Calculated properties

Compound & Space group & System & Functional & Remark & Result \\
\hline
Sn4S5Se3 & R3m & -0.75% uniaxial strain along [1-100] & DFT-LDA & - & orientationally averaged effective hole mass (harmonic average) 0.710 m_0; strain-induced change in total energy 0.316 meV atom⁻¹; uniaxial normal stress (compression negative) -0.571 GPa \\
rhombohedral ordered CdI$_{1.5}$Cl$_{0.5}$ & R-3m, no. 166 & +0.8% biaxial strain parallel to (0001) & r²SCAN+D3(BJ) & doubtful & orientationally averaged effective hole mass (harmonic average) 0.681 m_0 \\
rhombohedral KLuS$_2$ & R-3m, no. 166 & - & WC & - & orientationally averaged effective hole mass (harmonic average) 0.475 m_0 \\
tetragonal Sr$_2$AgGaO$_4$ & P4/mmm, no. 123 & - & DFT (PBEsol) & - & orientationally averaged effective hole mass (harmonic average) 1.261 m_0 \\
rhombohedral Sr$_3$V$_2$O$_8$ & R-3m, no. 166 & - & DFT (PBEsol) & doubtful & orientationally averaged effective hole mass (harmonic average) 1.943 m_0 \\
orthorhombic AlTaO$_4$ & Cmmm, no. 65 & - & r2SCAN meta-GGA & - & orientationally averaged effective hole mass (harmonic average) 1.642 m_0 \\
tetragonal ordered Hf$_{0.75}$Zr$_{0.25}$O$_2$ & P-4m2, no. 115 & - & DFT-LDA & doubtful & orientationally averaged effective hole mass (harmonic average) 1.129 m_0 \\
cubic SrSnO3 & Pm-3m & - & DFT (PBEsol) & doubtful & orientationally averaged effective hole mass (harmonic average) 0.996 m_0 \\
rutile MgF$_2$ & P4$_2$/mnm, no. 136 & uniaxially strained by +1.6% along [110], zero transverse strain & DFT (PBE) & - & orientationally averaged effective hole mass (harmonic average) 3.128 m_0; strain-induced change in total energy 1.263 meV atom⁻¹; uniaxial normal stress (compression negative) 2.912 GPa \\
Mg3Sc2N4 & C2/c & on the lattice of Mg3Al2N4 & revTPSS & - & orientationally averaged effective hole mass (harmonic average) 0.758 m_0 \\
orthorhombic ZrSi$_3$O$_8$ & Cmmm, no. 65 & - & DFT (PBEsol) & - & orientationally averaged effective hole mass (harmonic average) 1.660 m_0 \\
ScAlO3 & R3m & - & r2SCAN meta-GGA & - & orientationally averaged effective hole mass (harmonic average) 0.907 m_0 \\
trigonal ordered MoS$_{0.5}$Se$_{1.5}$ & P-3m1, no. 164 & -0.75% biaxial strain parallel to (0001) & PBE+D3(BJ) & - & orientationally averaged effective hole mass (harmonic average) 1.021 m_0; strain-induced change in total energy 1.754 meV atom⁻¹; ⟨σ$_∥$⟩ (tension positive) -1.819 GPa \\
Y2Al3BN6 & Cm & at 6 GPa & DFT (PBE) & doubtful & orientationally averaged effective hole mass (harmonic average) 2.623 m_0 \\
Cs1 F6 Rb2 Sc1 & I4/m, tetragonal & - & DFT (PBEsol) & doubtful & orientationally averaged effective hole mass (harmonic average) 3.489 m_0 \\
triclinic ordered Hf$_{0.25}$Zr$_{0.75}$S$_2$ & P1, no. 1 & - & DFT (PBE) & - & orientationally averaged effective hole mass (harmonic average) 0.468 m_0 \\
In3AlGa2Se6 & - & sheet, +1.2% biaxial strain in its plane & rVV10 & - & orientationally averaged effective hole mass (harmonic average) 2.544 m_0; strain-induced change in total energy 2.206 meV atom⁻¹; mean in-plane 2D stress (positive = tensile) 0.837 N/m \\
Al$_2$YLuO$_6$ & P4/mmm & 6 GPa & AM05 & - & orientationally averaged effective hole mass (harmonic average) 0.709 m_0 \\
HfZr3O8 & Pmmm & on the lattice of HfTi3O8 & r2SCAN meta-GGA & - & orientationally averaged effective hole mass (harmonic average) 1.786 m_0 \\
tetragonal Cs$_2$SnBr$_4$Cl$_2$ & I4/mmm, no. 139 & - & DFT-LDA & doubtful & orientationally averaged effective hole mass (harmonic average) 0.862 m_0 \\
orthorhombic GeS$_2$ & Ibam, no. 72 & -2.4% biaxial strain parallel to (001) & rVV10 & - & orientationally averaged effective hole mass (harmonic average) 1.415 m_0; strain-induced change in total energy 3.390 meV atom⁻¹; ⟨σ$_∥$⟩ (tension positive) -0.946 GPa \\
orthorhombic CsLuSn$_2$O$_6$ & Amm2, no. 38 & at 1.5 GPa & revTPSS & - & orientationally averaged effective hole mass (harmonic average) 1.772 m_0 \\
orthorhombic Sr$_2$ZrSnO$_6$ & Pmm2, no. 25 & - & SCAN & doubtful & orientationally averaged effective hole mass (harmonic average) 1.395 m_0 \\
monoclinic SnGe$_3$Se$_3$Te & Pm, no. 6 & uniaxial strain ε = +1.5% along [010] & rev-vdW-DF2 & - & orientationally averaged effective hole mass (harmonic average) 0.302 m_0; strain-induced change in total energy 0.809 meV atom⁻¹; uniaxial normal stress (compression negative) 0.675 GPa \\
SnSiO4 & P2 & +3% uniaxial strain along [100], other dimensions held & DFT (PBEsol) & - & orientationally averaged effective hole mass (harmonic average) 4.753 m_0; strain-induced change in total energy 3.415 meV atom⁻¹; uniaxial normal stress (compression negative) 2.584 GPa \\
LaLuAl2O6 & R32 & +3% biaxial strain in the (0001) plane, other dimensions held & PBE+D3(BJ) & - & orientationally averaged effective hole mass (harmonic average) 0.923 m_0 \\
monoclinic Mo$_4$SSe$_3$Te$_4$ & Pm, no. 6 & - & DFT-LDA & - & orientationally averaged effective hole mass (harmonic average) 1.059 m_0 \\
AlN & - & nanosheet & SCAN & - & orientationally averaged effective hole mass (harmonic average) 1.471 m_0 \\
tetragonal K$_2$PbSnCl$_6$ & P4/mmm, no. 123 & - & DFT (PBE) & - & orientationally averaged effective hole mass (harmonic average) 0.151 m_0 \\
orthorhombic LiC & Immm, no. 71 & -2.25% biaxial strain parallel to (100) & DFT (PBE) & - & orientationally averaged effective hole mass (harmonic average) 1.773 m_0; strain-induced change in total energy 5.596 meV atom⁻¹; ⟨σ$_∥$⟩ (tension positive) -3.322 GPa \\
hexagonal Sc$_2$YAlO$_6$ & P-6m2, no. 187 & - & mBJ & doubtful & orientationally averaged effective hole mass (harmonic average) 3.506 m_0 \\
Cd7 S1 Se1 Te5 & Cm, monoclinic & - & r2SCAN meta-GGA & - & orientationally averaged effective hole mass (harmonic average) 0.221 m_0 \\